Computed values

[HISS] PtAg2Cu3 (Pmmm, orthorhombic): N(E) within ~0.4 eV of EF = 0.243 states/eV per atom
[r2SCAN+D3(BJ)] Nb2RhS6 (C2/m, monoclinic), 2D form, 1 monolayer: N(E) within ~0.2 eV of EF = 0.229 states/eV per atom